* amorphous Sb41As24Te35: r²SCAN with HSE06's shift (remark: a learned potential made the glass; this method failed a lab check: Tauc gap, between like materials) calculated optical gap E_opt from Tauc extrapolation 0.371 eV
* amorphous Hf74Y15Si11 oxide: r²SCAN with HSE06's shift (remark: a learned potential made the glass) calculated optical gap E_opt from Tauc extrapolation 5.56 eV, refractive index at 633 nm 2.008
* a-Ta0.36Zr0.28Y0.2Sc0.16O2: r²SCAN with HSE06's shift (remark: a learned potential made the glass) calculated optical gap E_opt from Tauc extrapolation 4.99 eV, refractive index at 633 nm 2.114
* a-Si0.5P0.26Al0.24O2.01: r²SCAN with HSE06's shift (remark: a learned potential made the glass) calculated optical gap E_opt from Tauc extrapolation 7.09 eV, refractive index at 633 nm 1.481
* amorphous Ge31S36Te33: r²SCAN with HSE06's shift (remark: a learned potential made the glass; this method failed a lab check: Tauc gap, between like materials) calculated optical gap E_opt from Tauc extrapolation 0.885 eV
* amorphous hafnium yttrium oxynitride (Y/(Hf+Y) = 0.47, N/(N+O) = 0.1): r²SCAN with HSE06's shift (remark: a learned potential made the glass) calculated optical gap E_opt from Tauc extrapolation 4.31 eV, refractive index at 633 nm 2.103
* amorphous silicon magnesium oxynitride (Mg/(Si+Mg) = 0.36, N/(N+O) = 0.43): r²SCAN with HSE06's shift (remark: a learned potential made the glass) calculated optical gap E_opt from Tauc extrapolation 5.20 eV, refractive index at 633 nm 1.771
* a-Ge0.5Ba0.38Nb0.12O1.68: r²SCAN with HSE06's shift (remark: a learned potential made the glass) calculated optical gap E_opt from Tauc extrapolation 4.87 eV, refractive index at 633 nm 1.787
* a-Ge0.34Te0.53Se0.13: r²SCAN with HSE06's shift (remark: a learned potential made the glass; this method failed a lab check: Tauc gap, between like materials) calculated optical gap E_opt from Tauc extrapolation 0.584 eV
* amorphous Hf65Si19Sr16 oxide: r²SCAN with HSE06's shift (remark: a learned potential made the glass) calculated optical gap E_opt from Tauc extrapolation 5.58 eV, refractive index at 633 nm 1.910
* amorphous As28Si25Se28S19: r²SCAN with HSE06's shift (remark: a learned potential made the glass; this method failed a lab check: Tauc gap, between like materials) calculated optical gap E_opt from Tauc extrapolation 1.93 eV
* a-Ga0.37Sn0.3Si0.22Ge0.11O1.815: r²SCAN with HSE06's shift (remark: a learned potential made the glass) calculated optical gap E_opt from Tauc extrapolation 3.39 eV, refractive index at 633 nm 1.801